Computed values

At the PBE level, Zn4GeSiO8 (I-4, #82) shows a Hill shear modulus of 42.14 GPa, a VRH Young's modulus of 113.5 GPa, a second-order elastic constant C11 of 156.3 GPa, a second-order elastic constant C12 of 107.2 GPa and a second-order elastic constant C13 of 104.6 GPa.

According to rev-vdW-DF2, WO3 (P4/nmm) has a Hill shear modulus of 98.07 GPa, a VRH Young's modulus of 247.8 GPa, a second-order elastic constant C11 of 345.2 GPa, a second-order elastic constant C12 of 196.3 GPa and a second-order elastic constant C13 of 94.24 GPa.

According to PBE, MoPb2 (P6222) has a Hill shear modulus of 38.38 GPa, a VRH Young's modulus of 100.7 GPa, a second-order elastic constant C11 of 123.9 GPa, a second-order elastic constant C12 of 57.36 GPa, a second-order elastic constant C13 of 67.39 GPa and a second-order elastic constant C33 of 185.4 GPa.

At the PBE level, ordered Sn0.125Si0.875 (P-4m2, #115) (constrained to the GeSi7 lattice) shows a Hill shear modulus of 54.32 GPa, a VRH Young's modulus of 138.5 GPa, a second-order elastic constant C11 of 185.8 GPa, a second-order elastic constant C12 of 47.08 GPa and a second-order elastic constant C13 of 75.51 GPa.

Measurements on Ge (Fd-3m) find a shear modulus of 53 GPa, a Young's modulus of 132 GPa, a C11 of 128.8 GPa (300 K), a C12 of 47.9 GPa (diamond, single crystal), a C44 of 67 GPa (single crystal, 293 K, ultrasonic) and a Poisson's ratio of 0.278 (cubic). At the PBEsol level, Ge (germanium) shows a Hill shear modulus of 47.20 GPa, a VRH Young's modulus of 115.1 GPa, a second-order elastic constant C11 of 115.0 GPa, a second-order elastic constant C12 of 45.08 GPa, a second-order elastic constant C44 of 57.72 GPa and a Hill-averaged Poisson ratio of 0.219.

At the SevenNet-l3i5+D3(BJ) (machine-learned potential) level, Ga4TeSe2S (P3m1, #156) shows a Hill shear modulus of 10.92 GPa, a VRH Young's modulus of 29.07 GPa, a second-order elastic constant C11 of 62.41 GPa, a second-order elastic constant C12 of 27.39 GPa, a second-order elastic constant C13 of 13.88 GPa and a second-order elastic constant C33 of 37.12 GPa.

In the lab, CdS (P63mc) shows a Young's modulus of 45 GPa and a Poisson's ratio of 0.38. In the lab, CdS (hexagonal, P63mc) shows a shear modulus of 15 GPa (293 K, polycrystal average from single-crystal data). At the PBEsol level, rock-salt cadmium(II) sulfide shows a Hill shear modulus of 37.97 GPa, a VRH Young's modulus of 99.07 GPa, a second-order elastic constant C11 of 144.8 GPa, a second-order elastic constant C12 of 54.27 GPa, a second-order elastic constant C44 of 33.77 GPa and a Hill-averaged Poisson ratio of 0.304.

According to PET-OMAD-S (machine-learned potential), Li3PS2Se2 (P-42_1m, #113) (ordering with Cmm2 symmetry, 29% of pairs unlike) has a Hill shear modulus of 12.46 GPa, a VRH Young's modulus of 32.25 GPa, a highest phonon frequency at q = 0 for the cell used in the calculation of 536.3 1/cm and a Hill-averaged Poisson ratio of 0.294.

At the PET-OMat-S (machine-learned potential) level, ordered MnSe0.5Te0.5 (P-6m2, #187) shows a Hill shear modulus of 20.93 GPa, a VRH Young's modulus of 51.20 GPa, a second-order elastic constant C11 of 58.04 GPa, a second-order elastic constant C12 of 16.22 GPa, a second-order elastic constant C13 of 17.42 GPa and a second-order elastic constant C33 of 59.14 GPa.

Experimentally, Si (Fd-3m) has a shear modulus of 64.1 GPa, a Young's modulus of 169 GPa (diamond, 298 K, in the (111) plane), a C11 of 165.64 GPa (single crystal, 298 K, pure, ultrasonic), a C12 of 65.2 GPa (single crystal, 300 K), a C44 of 80 GPa (cubic, single crystal, 298 K, adiabatic) and a Poisson's ratio of 0.28 (cubic). According to GFN1-xTB (tight binding), Si (elemental silicon) has a Hill shear modulus of 46.83 GPa, a VRH Young's modulus of 118.5 GPa, a second-order elastic constant C11 of 129.1 GPa, a second-order elastic constant C12 of 61.46 GPa, a second-order elastic constant C44 of 58.24 GPa and a Hill-averaged Poisson ratio of 0.265.

According to PBEsol, Li2SbNbO6 (P4/m, #83) has a Hill shear modulus of 98.76 GPa, a VRH Young's modulus of 244.2 GPa, a second-order elastic constant C11 of 247.1 GPa, a second-order elastic constant C12 of 122.2 GPa and a second-order elastic constant C13 of 54.69 GPa.

According to PBEsol, ordered Sc0.75Al0.25N (P-6m2, #187) has a Hill shear modulus of 75.42 GPa, a VRH Young's modulus of 198.0 GPa, a Hill-averaged Poisson ratio of 0.313, a longitudinal wave velocity of the polycrystalline aggregate of 8.706 km/s and a transverse sound velocity vt of the polycrystalline aggregate of 4.545 km/s.